DFT results

α-cristobalite SiO2(101) with 4.9 single silanols per nm², band of the O-H stretch of hydrogen-bonded OH bonded to Hf and Si (one mode per cell) at the reacting site before the step O-HfCl3* + Me2NNH2 → O-HfCl2(NHNMe2)* + HCl (earlier: HfCl4 binds at O-H and loses Cl as HCl), 1.6 nm² cell by PBEsol (remark: not checked against measurements; rough, from few k-points) -> total in-plane IR intensity per cell (both components added) 850 km/mol
clean Si(100)-p(2×2) with buckled dimers, band of the N-C stretch of CH3 bonded to N (mixed with the N-C stretch of CH2 bonded to C and N; rock of CH3 bonded to N; the higher in wavenumber of 2 such; one mode per cell) at the reacting site after the step Hf(NEtMe)4 → Hf(NEtMe)3* + NEtMe*, lateral cell size 1.2 nm² by PBEsol (remark: not checked against measurements; the product may have lower forms) -> out-of-plane IR intensity per cell 0.0 km/mol